Simulation summary

Calculations on a surface O atom (bonded to Si, and to Mg of the adsorbate; 0.3 Å below the adsorbate-free surface's top heavy atom) beside the adsorbed product of the step Mg-O-H* + Hf(NMe2)4 → Mg-O-Hf(NMe2)3* + HNMe2 (earlier: MgCp2 binds at O-H and loses Cp as CpH, then H2O replaces the grafted group's Cp with OH, releasing CpH) on α-cristobalite SiO$_2$(101) surface with 4.9 single silanol groups per nm² (coverage 0.61 per nm²) with PBEsol ΔSCF on r²SCAN+rVV10 geometries (remark: its lab check passed, but had no case like this; the product may have lower forms) yield a BE(O 1s) relative to E$_{vac}$ of the surface prior to adsorption (single-line experimental calibration) of 535.81 eV and a ΔBE(O 1s) vs. the substrate peak of -2.13 eV.